When Ba2Sb2O7 (Imma) is calculated with r²SCAN, the density is 6.42 g/cm^3, the decomposition energy (negative if stable) is 19 meV per atom and the atomization energy per atom is 4.88 eV/atom. We ran HSE06 with spin-orbit coupling on Pb3Se2S (Cmcm) and found that its theoretical bandgap is 1.03 eV. We ran r²SCAN+D4 on MoGaTe3 (P3) and found that its density is 6.32 g/cm^3 and its decomposition energy (negative if stable) is 13 meV per atom. We ran r²SCAN+rVV10 on WAs2S2 (Pc) and found that its formation energy is -0.53 eV/atom. We ran BEEF-vdW, on RPBE's structures on the (01-12) surface of Ag8ZnAl7O16 (R-3m) (slab: large) and found that its energy of adsorption Ead of oxygen at the BEEF-vdW level is 2.99 eV, its ΔE_OOH* (BEEF-vdW) is 3.93 eV and its BEEF-vdW adsorption energy difference E_ads(O) − E_ads(OOH) is -0.95 eV. When trichromium silicide (Pm-3n) is calculated with GGA-PBEsol, the compression modulus is 267 GPa. We ran the study of doping limits (r²SCAN+rVV10, against HSE06's band edges) on Al3GaTe4 (P3m1) and found that its VBM-referenced Fermi energy at the hole-doping limit is -0.51 eV. When HfSi2N4(0001) surface (P-3m1) is calculated with r²SCAN+rVV10, the semilocal ionization energy is 6.56 eV and the semi-local DFT electron affinity (EA) is 5.12 eV.